Computed values

Formula  Symmetry  Case  Method  Result
thoreaulite (O₆SnTa₂)  -  (100) surface plane, terminated by half a layer of Sn over O  r2SCAN  outer atoms move out from slab middle (Sn) -0.46 Å
B₂Ba₂CaO₆  #12  (001) surface plane, terminated by Ba over 2 O  r2SCAN  outer atoms move out from slab middle (Ba) -0.14 Å
ZnAl2Se2S2  C2  (001) surface, ending in half a plane of AlSe2 over ZnAlS2  r2SCAN  outer atoms move out from slab middle (Al) -0.41 Å
Pt₃Rb₂S₆U  #69  (010) surface plane, terminated by half a layer of Rb over Rb  r2SCAN  outer atoms move out from slab middle (Rb) -0.18 Å
lanthanum copper oxytelluride  #129  (101) surface plane, terminated by La over CuO  r2SCAN  outer atoms move out from slab middle (La) -0.27 Å
hafnium pentatelluride  #63  (021) surface plane, terminated by half a layer of Te over half a layer of Te and Te  r²SCAN+rVV10  outer atoms move out from slab middle (Te) -0.25 Å
CeCu₂Ge₂  #139  (001) surface plane, terminated by half a layer of Ce over Ge  r2SCAN  outer atoms move out from slab middle (Ce) -0.40 Å
Pt₃Sc₂Si₂  #55  (100) surface plane, terminated by Pt over Sc  r2SCAN  outer atoms move out from slab middle (Pt) -0.32 Å
Rh2ZnGe  Fm-3m  (110) surface, ending in Rh2ZnGe over Rh2ZnGe  r2SCAN  outer atoms move out from slab middle (Zn) 0.29 Å; outer atoms move out from slab middle (Ge) 0.05 Å; outer atoms move out from slab middle (Rh) -0.14 Å
AgCu₇  #65  (201) surface plane, terminated by AgCu7 over AgCu7  r2SCAN  outer atoms move out from slab middle (Cu) -0.07 Å; outer atoms move out from slab middle (Ag) 0.17 Å
lithium hexahydroxostannate  #14  (010) surface plane, terminated by H over half a layer of Li₂O₄H₂, H, O and Sn  r2SCAN  outer atoms move out from slab middle (H) -0.10 Å
Ga₆Y  #125  (201) surface plane, terminated by half a layer of Ga over half a layer of Ga and Ga  r2SCAN  outer atoms move out from slab middle (Ga) -0.78 Å
O₉P₂Se₂  #9  (010) surface plane, terminated by O (out of SeO₂) over SeO (out of SeO₂) and PO  r2SCAN  outer atoms move out from slab middle (O) 0.02 Å
Ru2MnSn  Fm-3m  (100) surface, ending in half a plane of Ru over MnSn  r2SCAN  outer atoms move out from slab middle (Ru) -0.19 Å
TeZr₂  #12  (100) surface plane, terminated by Te over Zr  r²SCAN+rVV10  outer atoms move out from slab middle (Te) 0.03 Å
S₃SnSr  #62  (100) surface plane, terminated by S over Sr  r2SCAN  outer atoms move out from slab middle (S) 0.04 Å